| Formula | Space group | Theory | Result |
|---|---|---|---|
| Zr2Au | I4/mmm | r2SCAN, harmonic | softest optical mode frequency at the Γ point (r2SCAN, negative for an unstable mode) 86 cm-1; highest Γ-point phonon frequency without LO-TO splitting (r2SCAN) 215 cm-1; lowest phonon frequency at cell-doubling wave vectors from r2SCAN (negative values denote imaginary modes) -21 cm-1; r2SCAN most negative phonon frequency (0 if no imaginary modes) -21 cm-1; maximum phonon frequency (r2SCAN) 218 cm-1 |
| CaB₁₂ | Fm-3m, #225 | r2SCAN+rVV10, harmonic | softest optical mode frequency at the Γ point (r2SCAN, negative for an unstable mode) -167 cm-1; highest Γ-point phonon frequency without LO-TO splitting (r2SCAN) 1049 cm-1; lowest phonon frequency at cell-doubling wave vectors from r2SCAN (negative values denote imaginary modes) -137 cm-1; r2SCAN most negative phonon frequency (0 if no imaginary modes) -167 cm-1; maximum phonon frequency (r2SCAN) 1049 cm-1 |
| Rh₂MoO₆ | P4₂/mnm, #136 | r2SCAN+rVV10, harmonic | softest optical mode frequency at the Γ point (r2SCAN, negative for an unstable mode) 113 cm-1; highest Γ-point phonon frequency without LO-TO splitting (r2SCAN) 778 cm-1; lowest phonon frequency at cell-doubling wave vectors from r2SCAN (negative values denote imaginary modes) -133 cm-1; r2SCAN most negative phonon frequency (0 if no imaginary modes) -133 cm-1; maximum phonon frequency (r2SCAN) 778 cm-1 |
| Ti(CO₃)₂ | P2₁/c, #14 | r2SCAN, harmonic | softest optical mode frequency at the Γ point (r2SCAN, negative for an unstable mode) 33 cm-1; highest Γ-point phonon frequency without LO-TO splitting (r2SCAN) 1597 cm-1; lowest phonon frequency at cell-doubling wave vectors from r2SCAN (negative values denote imaginary modes) 45 cm-1; r2SCAN most negative phonon frequency (0 if no imaginary modes) 0 cm-1; maximum phonon frequency (r2SCAN) 1660 cm-1; avg. phonon freq. (DFT, r2SCAN) 600 cm-1 |